Calculated properties

barium bismuth oxide (BaBi2O4) (R-3m) was studied in HSE12, where its calculated bandgap energy equals 2.3 eV. Within HSE06 hybrid DFT, Zr2NiPb intermetallic (P2_1/m) (at the lattice parameters of Zr2NiGe) is found to have a calculated bandgap energy of 0.0 eV. cesium tin bromide (CsSnBr3) (I4/mcm) was studied in DFT (PBEsol), where its calculated bandgap energy equals 0.4 eV. Within HSE06 hybrid DFT, B2Ba3O12Ti3 (P-62m) (biaxially strained by +1.6% in the (0001) plane, cell otherwise fixed) is found to have a calculated bandgap energy of 3.7 eV. Within TPSSh, CaO8P2Si (C2/m) is found to have a calculated bandgap energy of 6.9 eV. Within HSE06 hybrid DFT, NPY10 (P2/m) (biaxial ε∥ = +2%, (001) plane) is found to have a calculated bandgap energy of 0.0 eV. gallium scandium oxide (GaScO3) (R3c) was studied in HSE06 hybrid DFT, where its calculated bandgap energy equals 5.7 eV. Within HISS, NbW3 (Immm) (at 2 GPa) is found to have a calculated bandgap energy of 0.0 eV.